Calculated properties

GW (G0W0@PBE) run on Al1 Cu2 Ga1 O4 (space group P2/m, no. 10) finished: calculated smallest direct gap = 2.658 eV
GW (G0W0@PBE) run on orthorhombic dicalcium silicide, +5.4% [100]/[010] shear strain finished: calculated smallest direct gap = 0.606 eV; vs expt.: unstrained Ca2Si (Pnma): band gap 0.9 eV (298 K, from conductivity slope or optical absorption edge, not stated which)